PBE+D3(BJ) run on ZrTe₂ (space group P-3m1), ultrathin sheet, N = 3 layers finished: cleaving energy = 0.61 J/m2
DFT-PBE run on YScTa2O8 (space group P2) finished: volume = 12.5 A^3/atom
optB88-vdW run on ordered W₀.₅Mo₀.₅Te₂ (space group Pmma), neutral vacancy on the tellurium sublattice (next to 2 Mo and 1 W), 24-atom supercell, referenced to the pure elements finished: E_f = 3.01 eV
SevenNet-0 (machine-learned potential) run on (110) GdYN₂ surface (space group P4/mmm), 9.8 Å thick film finished: surface energy γ = 0.80 J/m2